Task: estimate the HSE06 result for tin replacing sulfur in hawleyite (CdS) (with the pure elements as reservoirs) (remark: not checked against measurements).
Answer: midgap formation energy 3.80 eV, ground-state defect charge for EF − EV = Eg/2 1 e, formation energy in the +4 charge state with the Fermi level at the valence band maximum 0.08 eV, formation energy in the +1 charge state with the Fermi level at the valence band maximum 2.74 eV, formation energy in the 0 charge state with the Fermi level at the valence band maximum 4.17 eV and formation energy in the -1 charge state with the Fermi level at the valence band maximum 6.13 eV

Q: What does r2SCAN with HSE06 band edges give for Ga on Zr's site in HfZrO4 in P21 (an ordered alloy, with the pure elements as reservoirs) (remark: not checked against measurements)?
A: The midgap formation energy is 6.06 eV and the ground-state defect charge for EF − EV = Eg/2 is -1 e.

Q: What does HSE06 give for platinum replacing indium in ZnInGaO4 in R3m (with the pure elements as reservoirs) (remark: a lower state may be missing; a hybrid suits this metal reservoir poorly; not checked against measurements)?
A: The midgap formation energy is 2.26 eV, the ground-state defect charge for EF − EV = Eg/2 is 1 e and the formation energy in the +1 charge state with the Fermi level at the valence band maximum is 0.74 eV.

Task: estimate the r2SCAN+rVV10 with HSE06 band edges result for boron replacing phosphorus in zinc-blende InP in F-43m (with the pure elements as reservoirs) (remark: not checked against measurements).
Answer: midgap formation energy 3.38 eV and ground-state defect charge for EF − EV = Eg/2 -2 e

Task: estimate the HSE06 result for hafnium replacing germanium in ordered Ge0.25Si0.75 in P-4m2 (an ordered alloy, with the pure elements as reservoirs) (remark: a hybrid suits this metal reservoir poorly; not checked against measurements).
Answer: midgap formation energy 2.48 eV, ground-state defect charge for EF − EV = Eg/2 0.00 e and formation energy in the 0 charge state with the Fermi level at the valence band maximum 2.48 eV

Q: What does r2SCAN with HSE06 band edges give for an interstitial sodium atom in tetragonal HfO2 (with the pure elements as reservoirs) (remark: a lower state may be missing; not checked against measurements)?
A: The midgap formation energy is 1.64 eV and the ground-state defect charge for EF − EV = Eg/2 is 1 e.

Q: What does rev-vdW-DF2 with HSE06 band edges give for an interstitial magnesium atom in cristobalite-like GeSe2 in I-42d (with the pure elements as reservoirs) (remark: a lower state may be missing; not checked against measurements)?
A: The midgap formation energy is -1.15 eV and the ground-state defect charge for EF − EV = Eg/2 is 2 e.

Q: What does HSE06 give for gadolinium replacing zirconium in ferroelectric orthorhombic ZrO2 (with the pure elements as reservoirs) (remark: a hybrid suits this metal reservoir poorly; the guest's 4f shell is frozen; not checked against measurements)?
A: The midgap formation energy is 1.01 eV, the ground-state defect charge for EF − EV = Eg/2 is -1 e, the formation energy in the +1 charge state with the Fermi level at the valence band maximum is 2.16 eV and the formation energy in the -1 charge state with the Fermi level at the valence band maximum is 3.77 eV.

Q: What does rev-vdW-DF2 with HSE06 band edges give for an interstitial hydrogen atom in diamond-cubic Ge in Fd-3m (with the pure elements as reservoirs) (remark: an unsure finite-size correction; not checked against measurements)?
A: The midgap formation energy is 1.37 eV and the ground-state defect charge for EF − EV = Eg/2 is -1 e.

Q: What does rev-vdW-DF2 with HSE06 band edges give for boron replacing arsenic in zinc-blende AlAs (with the pure elements as reservoirs) (remark: not checked against measurements)?
A: The midgap formation energy is 2.87 eV and the ground-state defect charge for EF − EV = Eg/2 is -2 e.

Q: What does HSE06 give for yttrium replacing zinc in zinc-blende ZnTe (with the pure elements as reservoirs) (remark: a hybrid suits this metal reservoir poorly; not checked against measurements)?
A: The midgap formation energy is -0.67 eV, the ground-state defect charge for EF − EV = Eg/2 is 1 e, the formation energy in the +1 charge state with the Fermi level at the valence band maximum is -1.84 eV and the formation energy in the -1 charge state with the Fermi level at the valence band maximum is 2.42 eV.

Task: estimate the HSE06 result for an interstitial arsenic atom in tungstenite (WS2) in P63/mmc (with the pure elements as reservoirs) (remark: a lower state may be missing; not checked against measurements).
Answer: midgap formation energy 4.82 eV, ground-state defect charge for EF − EV = Eg/2 -1 e, formation energy in the +2 charge state with the Fermi level at the valence band maximum 4.44 eV, formation energy in the +1 charge state with the Fermi level at the valence band maximum 4.74 eV and formation energy in the -1 charge state with the Fermi level at the valence band maximum 5.61 eV